Computed values

- A15 Mo₃Ir: DFT-r2SCAN formation energy -0.10 eV atom⁻¹
- triclinic BaSc₂(SeO₃)₄ (P1̄, No. 2): DFT-r2SCAN volume 15.9 A^3/atom
- tetragonal BaPdSb₂ (P4/nmm, No. 129): r2SCAN+rVV10 volume 29.6 A^3/atom
- 4H-cadmium(II) bromide, (101̄3) facet: r2SCAN+rVV10 surface energy per unit area 0.28 J/m²
- monoclinic Ag₃AsTe₂S₂ (C2, No. 5): r2SCAN+rVV10 formation energy -0.05 eV atom⁻¹
- petzite Ag₃AuTe₂: DFT-HSE06 valence band complexity factor Nv*K* from HSE06 14.8, smallest principal hole effective mass (HSE06) 0.82 m_0, largest eigenvalue of the HSE06 hole effective mass tensor 0.82 m_0, minimum vertical separation between the two highest valence bands near the VBM (HSE06) 0.04 eV, assured p-type complexity factor at the HSE06 level 14.8, assured DOS mass md* for holes from HSE06 4.97 m_0
- tetragonal PrNi₂Bi₂ (P4/nmm, No. 129), (104) facet, nonmagnetic calculation: DFT-r2SCAN surface energy per unit area 0.78 J/m²
- AgTaO3 (R-3c): DFT-HSE06 computed min. direct gap 3.55 eV
- orthorhombic K₂AgVSe₄ (Fddd, No. 70), (001) facet: r2SCAN+rVV10 surface energy per unit area 0.22 J/m²
- olivine-type sodium tetrachlorozincate: r2SCAN+rVV10 computed min. direct gap 5.30 eV
- orthorhombic Ca₂InN (Cmcm, No. 63): r2SCAN+rVV10 net spin moment 0.00 Bohr magnetons per atom
- NiPt3Si4 (P21/m), interstitial As: DFT-r2SCAN (remark: with one Si atom pushed out of its site) effective volume of one added arsenic atom 21.9 Å^3